Relaxed structures from a DFT study of the step RuCp2 → Ru(C5H5)* + C5H5* on bare Ru(0001)

They can include metastable forms, forms that only their symmetry keeps from distorting, and reference structures, such as a clean host or a free molecule. Many lattices were held, and may come from another functional. Learned potentials proposed many of the starting structures, and made any amorphous part.

A slab (10 C, 10 H and 65 Ru atoms), relaxed in r2SCAN+rVV10 with the first 32 atoms held:
85
Lattice="10.788 0 0 -5.394 9.3427 0 0 0 20" pbc="T T F"
Ru 0 1.557 4.75
Ru 2.697 1.557 4.75
Ru 5.394 1.557 4.75
Ru 8.091 1.557 4.75
Ru -1.348 3.893 4.75
Ru 1.349 3.893 4.75
Ru 4.046 3.893 4.75
Ru 6.743 3.893 4.75
Ru -2.697 6.229 4.75
Ru 0 6.229 4.75
Ru 2.697 6.229 4.75
Ru 5.394 6.229 4.75
Ru -4.045 8.564 4.75
Ru -1.348 8.564 4.75
Ru 1.349 8.564 4.75
Ru 4.046 8.564 4.75
Ru 1.349 0.779 6.876
Ru 4.045 0.779 6.876
Ru 6.743 0.779 6.876
Ru 9.44 0.779 6.876
Ru 0 3.114 6.876
Ru 2.697 3.114 6.876
Ru 5.394 3.114 6.876
Ru 8.091 3.114 6.876
Ru -1.348 5.45 6.876
Ru 1.349 5.45 6.876
Ru 4.046 5.45 6.876
Ru 6.743 5.45 6.876
Ru -2.697 7.786 6.876
Ru 0 7.786 6.876
Ru 2.697 7.786 6.876
Ru 5.394 7.786 6.876
Ru 0.01 1.55 8.991
Ru 2.692 1.55 8.994
Ru 5.391 1.559 9.002
Ru 8.102 1.56 9.001
Ru -1.341 3.897 8.988
Ru 1.355 3.889 8.996
Ru 4.051 3.902 8.992
Ru 6.746 3.883 8.991
Ru -2.683 6.22 8.984
Ru 0.002 6.221 8.991
Ru 2.708 6.226 8.992
Ru 5.403 6.227 9.003
Ru -4.039 8.559 9.004
Ru -1.338 8.566 8.991
Ru 1.352 8.554 9.002
Ru 4.047 8.563 8.996
Ru 1.35 0.796 11.048
Ru 4.056 0.804 11.04
Ru 6.744 0.778 11.039
Ru 9.414 0.804 11.038
Ru 5.375 3.095 11.04
Ru 8.106 3.091 11.041
Ru 4.033 5.441 11.046
Ru 0.03 7.786 11.041
Ru 2.662 7.793 11.038
Ru -0.129 3.045 11.097
Ru 2.809 3.051 11.084
Ru -1.319 5.433 11.054
Ru 6.737 5.438 11.076
Ru 1.346 5.593 11.091
Ru -2.688 7.8 11.079
Ru 5.372 7.801 11.131
Ru 1.344 3.872 12.854
C 6.445 5.841 13.189
C -3.038 6.469 13.156
C 5.459 6.934 13.231
C -3.185 7.907 13.192
C -4.631 8.18 13.231
H -2.123 5.959 13.45
H 4.452 6.809 13.616
H -5.047 9.105 13.617
H 6.28 4.888 13.684
H -2.456 8.55 13.675
C 2.536 4.32 14.742
H 3.553 4.681 14.696
H 1.321 6.202 14.726
H 0.102 2.019 14.84
H 2.808 2.103 14.75
C 0.715 2.907 14.812
C 2.141 2.952 14.766
C 0.234 4.246 14.813
H -0.806 4.539 14.834
C 1.357 5.122 14.752

A slab (10 C, 10 H and 65 Ru atoms), relaxed in rev-vdW-DF2 with the first 32 atoms held:
85
Lattice="10.788 0 0 -5.394 9.3427 0 0 0 20" pbc="T T F"
Ru 0 1.557 4.75
Ru 2.697 1.557 4.75
Ru 5.394 1.557 4.75
Ru 8.091 1.557 4.75
Ru -1.348 3.893 4.75
Ru 1.349 3.893 4.75
Ru 4.046 3.893 4.75
Ru 6.743 3.893 4.75
Ru -2.697 6.229 4.75
Ru 0 6.229 4.75
Ru 2.697 6.229 4.75
Ru 5.394 6.229 4.75
Ru -4.045 8.564 4.75
Ru -1.348 8.564 4.75
Ru 1.349 8.564 4.75
Ru 4.046 8.564 4.75
Ru 1.349 0.779 6.876
Ru 4.045 0.779 6.876
Ru 6.743 0.779 6.876
Ru 9.44 0.779 6.876
Ru 0 3.114 6.876
Ru 2.697 3.114 6.876
Ru 5.394 3.114 6.876
Ru 8.091 3.114 6.876
Ru -1.348 5.45 6.876
Ru 1.349 5.45 6.876
Ru 4.046 5.45 6.876
Ru 6.743 5.45 6.876
Ru -2.697 7.786 6.876
Ru 0 7.786 6.876
Ru 2.697 7.786 6.876
Ru 5.394 7.786 6.876
Ru 2.691 1.55 9.009
Ru 0.008 1.55 9.007
Ru 5.389 1.56 9.018
Ru 8.101 1.561 9.018
Ru -1.343 3.898 9.003
Ru 1.354 3.89 9.012
Ru 4.051 3.903 9.007
Ru 6.746 3.884 9.006
Ru -2.684 6.221 9.001
Ru 0 6.222 9.006
Ru 2.707 6.226 9.008
Ru 5.4 6.228 9.021
Ru -4.041 8.56 9.022
Ru -1.34 8.565 9.007
Ru 1.351 8.554 9.018
Ru 4.046 8.564 9.011
Ru 1.349 0.8 11.083
Ru 4.056 0.799 11.074
Ru 6.741 0.779 11.073
Ru 9.416 0.799 11.072
Ru -0.122 3.05 11.128
Ru 2.805 3.053 11.117
Ru 5.379 3.097 11.074
Ru 8.102 3.095 11.076
Ru -1.319 5.433 11.088
Ru 4.029 5.439 11.082
Ru 6.738 5.435 11.113
Ru 1.345 5.584 11.125
Ru -2.685 7.8 11.118
Ru 0.024 7.786 11.076
Ru 2.667 7.794 11.072
Ru 5.368 7.802 11.171
Ru 1.356 3.866 12.908
C 6.441 5.836 13.232
C -3.038 6.469 13.205
C -3.188 7.911 13.237
C 5.448 6.93 13.269
C -4.641 8.184 13.27
H -2.118 5.958 13.509
H 6.275 4.878 13.734
H 4.438 6.802 13.666
H -2.458 8.561 13.728
H -5.059 9.11 13.671
H 2.801 2.073 14.816
C 2.132 2.931 14.83
C 2.532 4.303 14.817
H 3.558 4.665 14.785
C 1.351 5.112 14.817
H 1.318 6.2 14.796
H 0.079 1.996 14.875
C 0.699 2.89 14.858
C 0.22 4.236 14.861
H -0.827 4.535 14.874

A slab (10 C, 10 H and 65 Ru atoms), relaxed in PBEsol with the first 32 atoms held:
85
Lattice="10.788 0 0 -5.394 9.3427 0 0 0 20" pbc="T T F"
Ru 0 1.557 4.75
Ru 2.697 1.557 4.75
Ru 5.394 1.557 4.75
Ru 8.091 1.557 4.75
Ru -1.348 3.893 4.75
Ru 1.349 3.893 4.75
Ru 4.046 3.893 4.75
Ru 6.743 3.893 4.75
Ru -2.697 6.229 4.75
Ru 0 6.229 4.75
Ru 2.697 6.229 4.75
Ru 5.394 6.229 4.75
Ru -4.045 8.564 4.75
Ru -1.348 8.564 4.75
Ru 1.349 8.564 4.75
Ru 4.046 8.564 4.75
Ru 1.349 0.779 6.876
Ru 4.045 0.779 6.876
Ru 6.743 0.779 6.876
Ru 9.44 0.779 6.876
Ru 0 3.114 6.876
Ru 2.697 3.114 6.876
Ru 5.394 3.114 6.876
Ru 8.091 3.114 6.876
Ru -1.348 5.45 6.876
Ru 1.349 5.45 6.876
Ru 4.046 5.45 6.876
Ru 6.743 5.45 6.876
Ru -2.697 7.786 6.876
Ru 0 7.786 6.876
Ru 2.697 7.786 6.876
Ru 5.394 7.786 6.876
Ru 0.009 1.55 8.986
Ru 2.691 1.549 8.987
Ru 5.39 1.56 8.993
Ru 8.101 1.56 8.992
Ru -1.342 3.898 8.983
Ru 1.354 3.889 8.993
Ru 4.051 3.903 8.986
Ru 6.746 3.882 8.983
Ru -2.682 6.22 8.976
Ru 0 6.221 8.985
Ru 2.708 6.226 8.986
Ru 5.4 6.227 8.995
Ru -4.04 8.56 8.997
Ru -1.338 8.566 8.983
Ru 1.351 8.555 8.993
Ru 4.046 8.564 8.988
Ru 1.349 0.797 11.042
Ru 4.055 0.801 11.027
Ru 6.743 0.779 11.024
Ru 9.415 0.803 11.026
Ru 5.378 3.096 11.027
Ru 8.104 3.09 11.028
Ru -1.321 5.434 11.049
Ru 4.031 5.441 11.041
Ru 0.029 7.787 11.028
Ru 2.664 7.794 11.025
Ru -0.124 3.049 11.082
Ru 2.806 3.052 11.072
Ru 6.735 5.434 11.061
Ru 1.345 5.589 11.078
Ru -2.686 7.802 11.064
Ru 5.37 7.801 11.12
Ru 1.351 3.874 12.85
C 6.442 5.827 13.145
C -3.034 6.455 13.086
C -3.181 7.9 13.148
C 5.454 6.922 13.182
C -4.63 8.175 13.183
H -2.116 5.941 13.407
H 4.448 6.799 13.597
H -5.044 9.098 13.603
H 6.283 4.879 13.67
H -2.452 8.532 13.666
H 2.799 2.089 14.731
C 2.126 2.947 14.742
C 2.522 4.318 14.727
H 3.549 4.682 14.695
C 1.34 5.123 14.722
H 1.305 6.212 14.697
H 0.076 2.006 14.787
C 0.696 2.902 14.769
C 0.214 4.245 14.767
H -0.835 4.541 14.777
